Simulation summary

When a neutral copper interstitial in monoclinic SnGeSi₁₄ in Cm, No. 8 (48-atom cell, from the pure elements) is calculated with PET-OMat-S (machine-learned potential), the formation energy is 1.23 eV.
When a neutral manganese-site vacancy in tetragonal CuAu₅Mn in P4/mmm, No. 123 (28-atom cell, from the pure elements) is calculated with DFT (r2SCAN) (remark: doubtful: it includes the strain energy of another functional's geometry), the formation energy is 0.92 eV.
When a neutral aluminum-site vacancy in orthorhombic AlLa₂Si in Pmc2₁, No. 26 (32-atom cell, from the pure elements) is calculated with PET-MAD-S 1.6 (machine-learned potential), the formation energy is 1.53 eV.
We ran hybrid DFT (HSE06) on a neutral C interstitial in LaAu2AgAl2 in P-3m1 (24-atom cell, from the pure elements) (remark: doubtful: it includes the strain energy of another functional's geometry) and found that its formation energy is 1.68 eV.
When a neutral copper interstitial in monoclinic NiCuSrF₆ in C2, No. 5 (27-atom cell, from the pure elements) is calculated with DFT (r2SCAN), the formation energy is 1.71 eV.
We ran DFT (r2SCAN) on a neutral copper-site vacancy (3-fold site) in rhombohedral Cu₂MnTeO₆ in R3, No. 146 (40-atom cell, from the pure elements) (remark: doubtful: it includes the strain energy of another functional's geometry) and found that its formation energy is -1.20 eV.
When a neutral titanium-site vacancy (14-fold site) in orthorhombic ZnTi₄N₂ in Cmcm, No. 63 (42-atom cell, from the pure elements) is calculated with DFT-LDA (remark: doubtful: it includes the strain energy of another functional's geometry), the formation energy is 3.90 eV.
We ran DFT (PBEsol) on a neutral palladium-on-phosphorus antisite in triclinic Pd₃MgP in P1̄, No. 2 (30-atom cell, from the pure elements) and found that its formation energy is 2.10 eV.
We ran PET-MAD-S 1.6 (machine-learned potential) on a neutral lithium-site vacancy in trigonal LiGeBiTe₃ in P3m1, No. 156 (24-atom cell, from the pure elements) and found that its formation energy is 1.66 eV.
When a neutral germanium-on-iridium antisite in tetragonal IrMgSrGe₂ in I4̄m2, No. 119 (25-atom cell, from the pure elements) is calculated with r2SCAN+SOC (remark: doubtful: it includes the strain energy of another functional's geometry), the formation energy is 0.34 eV.
We ran PET-MAD-S 1.6 (machine-learned potential) on a neutral zirconium-site vacancy in trigonal Zr₂N in P3̄m1, No. 164 (27-atom cell, N-rich) and found that its formation energy is 0.90 eV.
We ran DFT (PBEsol) on a neutral O vacancy (site 2 of 2) in Mn3WO6 in R3 (40-atom cell, from the pure elements) and found that its formation energy is 4.70 eV.